formula  symmetry  system  method  remark  ideal tensile strength (first maximum of the true stress) [GPa]  ideal strength to Young's modulus ratio
HfN  Fm-3m  in tension along [111], other stresses relaxed  DFT (r2SCAN)  this method missed its lab check; in r2SCAN an instability sets in before the peak  100.1  0.289